Computed values

We ran SG4 on a neutral missing tungsten atom in Mo5TaW [I4mm, no. 107] (calculated in a cell of 35 atoms) and found that its DOS within ~0.4 eV of E_F is 0.610 states/eV per atom.
We ran r²SCAN on Pt6Zn2PbSb3 [Pm] and found that its DOS within ~0.4 eV of E_F is 0.355 states/eV per atom, its G_Hill is 38.10 GPa, its isotropic Young's modulus in the Voigt–Reuss–Hill (VRH) scheme is 103.7 GPa, its ΔH_mix relative to Pt3ZnSb2 (Cmcm) and Pt3ZnPb2 (Cmcm) is -0.692 meV/atom, its polycrystalline Poisson's ratio ν (Hill average) is 0.361 and its polycrystalline longitudinal sound velocity is 3.630 km/s.
We ran SOGGA on an yttrium substitutional on lanthanum in AuBi2La [P4/nmm, no. 129] (substitution level 1/8) and found that its DOS within ~0.4 eV of E_F is 0.422 states/eV per atom.
When CuHf5Te2Ti [Amm2, no. 38] is calculated with r²SCAN, the DOS within ~0.4 eV of E_F is 0.561 states/eV per atom and the ΔH_mix relative to Hf6CuTe2 (P-62m) and Ti6CuTe2 (P-62m) is 21.36 meV/atom.
We ran r²SCAN on FePt5 [P-62m, no. 189] and found that its DOS within ~0.4 eV of E_F is 0.858 states/eV per atom, its spin polarization ratio near the Fermi energy is -20.55 % and its highest spin magnetic moment among all atomic sites is 3.558 μ_B.
We ran PBEsol on an arsenic substitutional on nitrogen (site 2 of 4) in CN4NbW4 [P3m1, no. 156] (substitution level 1/16) and found that its DOS within ~0.4 eV of E_F is 0.323 states/eV per atom.
We ran r²SCAN on neutral platinum on the silicon site (4-fold site) in Pt4Si3Sr2 [C2, no. 5] (calculated in a cell of 36 atoms) (remark: doubtful: the cells may differ in a second way, such as a distortion that only some of them made, so their differences needn't come from the stated change) and found that its DOS within ~0.4 eV of E_F is 0.424 states/eV per atom.
We ran HSE06 on CuNiSiSr [P-6m2, no. 187] and found that its DOS within ~0.4 eV of E_F is 0.390 states/eV per atom.
We ran HISS on a nickel substitutional on copper in CuIn4Ir [Fmmm, no. 69] (substitution level 1/4) and found that its DOS within ~0.4 eV of E_F is 0.367 states/eV per atom.
We ran LDA on Ti6TaMoCu4 [I4/mmm] and found that its DOS within ~0.4 eV of E_F is 1.228 states/eV per atom.
When GePdPt2 [C2/m, no. 12] is calculated with MGGAC, the DOS within ~0.4 eV of E_F is 0.286 states/eV per atom.
We ran r²SCAN on a neutral Au-on-Pd antisite in Pd2AuSn4 [R-3m] (28-atom cell) and found that its DOS within ~0.4 eV of E_F is 0.338 states/eV per atom.
When In2ZnZr3 [P4/mmm, no. 123] is calculated with MS-PBEl, the DOS within ~0.4 eV of E_F is 0.748 states/eV per atom.
We ran r²SCAN on Ta substituting for Nb in NbPd3Zn2 [P4/mmm] (1 in 4) and found that its DOS within ~0.4 eV of E_F is 0.395 states/eV per atom.
We ran r2SCAN-L on Bi substituting for Pd (4-fold site) in Pd2Si [P31m] (1 in 18) and found that its DOS within ~0.4 eV of E_F is 0.277 states/eV per atom.
When Au3Cu2Ge [P4/mmm] is calculated with r²SCAN, the DOS within ~0.4 eV of E_F is 0.312 states/eV per atom.
When neutral scandium on the nickel site in GaNiRu2Sc4 [R-3m, no. 166] (calculated in a cell of 32 atoms) is calculated with r²SCAN, the DOS within ~0.4 eV of E_F is 0.557 states/eV per atom.
We ran PBEsol on a gallium substitutional on aluminum (next to 6 Al, 2 Ir and 5 Pd) in Al4IrPd3 [R3, no. 146] (substitution level 1/16) and found that its DOS within ~0.4 eV of E_F is 0.386 states/eV per atom.
When W substituting for Hf in HfTa2NbC4 [R3m] (1 in 4) is calculated with HSE06, the DOS within ~0.4 eV of E_F is 0.255 states/eV per atom.
When Ir2La2PdZn [C2/m, no. 12] is calculated with LDA, the DOS within ~0.4 eV of E_F is 0.485 states/eV per atom.
We ran HSE06 on a neutral missing titanium atom (site 2 of 3) in Co3Ti7 [P63mc, no. 186] (calculated in a cell of 40 atoms) and found that its DOS within ~0.4 eV of E_F is 0.750 states/eV per atom.
We ran LDA on Pt5InBi [P4/mmm] and found that its DOS within ~0.4 eV of E_F is 0.408 states/eV per atom.
We ran r2SCAN+rVV10 on CoPTe [Pmn21, no. 31] and found that its DOS within ~0.4 eV of E_F is 0.210 states/eV per atom.
We ran r2SCAN+D3(BJ) on HfS7Sn3Te [P3m1, no. 156] and found that its DOS within ~0.4 eV of E_F is 0.125 states/eV per atom.
We ran HSE06 on a cadmium substitutional on aluminum in β1-AlCu3 (with 25% cadmium) (remark: doubtful: the k-mesh, or the interpolation on it, may be too coarse) and found that its DOS within ~0.4 eV of E_F is 0.247 states/eV per atom.
When a neutral Y vacancy in Mg3Y3CuZnAl [P-6] (27-atom cell) is calculated with LDA, the DOS within ~0.4 eV of E_F is 0.761 states/eV per atom.
We ran r2SCAN+D3(BJ)-ATM on a lutetium substitutional on gold (next to 10 Au and 2 Sn) in zeta′-Au5Sn (substitution level 1/20) and found that its DOS within ~0.4 eV of E_F is 0.305 states/eV per atom.
We ran HSE06 on Ti2V3Cu [R-3m] and found that its DOS within ~0.4 eV of E_F is 0.811 states/eV per atom.
When a neutral Ga interstitial in Zr4AuGa [P4/mcc] (24-atom cell) is calculated with r²SCAN, the DOS within ~0.4 eV of E_F is 0.934 states/eV per atom.
We ran HSE06 on Si substituting for In (8-fold site) in In10Sn4Bi [I4/m] (1 in 20) and found that its DOS within ~0.4 eV of E_F is 0.403 states/eV per atom.
When a rhenium substitutional on molybdenum (14-fold site) in Mo3Ta2 [I4/mmm, no. 139] (substitution level 1/15) is calculated with r2SCAN+SOC, the DOS within ~0.4 eV of E_F is 0.493 states/eV per atom.
When an yttrium substitutional on titanium (15-fold site) in Sn3Ti5 [P63/mcm, no. 193] (substitution level 1/20) is calculated with r2SCAN+SOC, the DOS within ~0.4 eV of E_F is 0.818 states/eV per atom.